Calculations on KZn(CO3)F (P-6c2) with r2SCAN+rVV10 yield a shear modulus of 23 GPa and a Young's modulus of 61 GPa.
With r2SCAN+rVV10, we obtain for Gd3YO6 (Ia-3) a shear modulus of 60 GPa and a Young's modulus of 158 GPa.
With r2SCAN, we obtain for La5O2NS4 (C2/m) a shear modulus of 40 GPa and a Young's modulus of 103 GPa.
Calculations on MnCo2Ga3 (P4/mmm) with r2SCAN yield a shear modulus of 64 GPa and a Young's modulus of 164 GPa.
With r2SCAN+rVV10, we obtain for Al5C3N (P63mc) a shear modulus of 124 GPa and a Young's modulus of 301 GPa.
Calculations on TlHP2O7 (P2_1/c) with r2SCAN+rVV10 yield a shear modulus of 18 GPa and a Young's modulus of 45 GPa.
With r2SCAN, we obtain for Nb3N (Pnma) a shear modulus of 100 GPa and a Young's modulus of 258 GPa.
With r2SCAN, we obtain for FeRh7 (Fm-3m) a shear modulus of 147 GPa and a Young's modulus of 371 GPa.